Computed values

Formula  Symmetry  System  Method  Result
Zn4HgSe2Te3  R3m, rhombohedral  ε = +2.4% along [11-20], all other strain components zero  Hartree-Fock  strain energy per atom 4.222 meV per atom; uniaxial stress (+ tensile, − compressive) 1.809 GPa
Zn3S2Te  P6_3mc, hexagonal  -  PBEsol+D3(BJ)  ΔHf -0.50 eV per atom
NbW4  P-1, triclinic  -  r²SCAN  a-axis length 3.187 Å; unit cell dimension b 5.292 Å; lattice parameter c 5.297 Å; volumetric mass density 16.93 g/cm³; mean nearest-neighbor separation 2.750 Å; mean separation ⟨d⟩ between niobium and its 8 closest neighbors 2.780 Å
Au3Rb2CsSb2  R-3m, rhombohedral  in the CsRb2Au3As2 lattice  evGW0@r2SCAN  computed energy band gap 1.50 eV